We ran HSE06-D3(BJ)//r2SCAN+rVV10 on the reaction benzaldehyde → C7H6O(CH3)* (in which the surface's Si-C bond parts, with what it took from the surface in brackets) on methyl-terminated amorphous SiO2 with residual OH (2.8 Si-CH3 and 1.4 OH per nm²), a model of SiOCH (1.45 nm² supercell) (remark: r2SCAN+rVV10 missed its lab check on barriers; one patch of a glass that a learned potential made; the slab may have a lower form) and found that its transition-state level, with the zero of energy at the separated reactants is 2.19 eV.